crystal & system & theory & remark & potential energy (relative to the slab at rest and the projectile far away) [eV] \\
\hline
β-Si$_{3}$N$_{4}$(0001), bare and reconstructed & one impact of a neutral 25 eV Ar atom, incident along the normal, aimed at a point 0.1 Å from the highest Si atom, on a line that passes 0.10 Å from Si 0.6 Å below the top and 1.66 Å from N at the top, slab at 0 K, at the moment of the greatest force on the projectile & r2SCAN meta-GGA & not checked against measurements; one trajectory, not a mean & 14.46 \\
surface obtained by adding 13.5 F atoms per nm² to pristine Si(100) with tilted dimers in p(2×2) order & one impact of a neutral 5 eV Cl atom, incident normal to the surface, aimed at a point 0.1 Å from the highest Si atom, on a line 1.30 Å from F 0.8 Å above the top and 1.50 Å from F 0.6 Å above the top, slab at 0 K, at the time of maximum force acting on the projectile & HSE06 on r²SCAN geometries & not checked against measurements; one trajectory, not a mean & 1.74 \\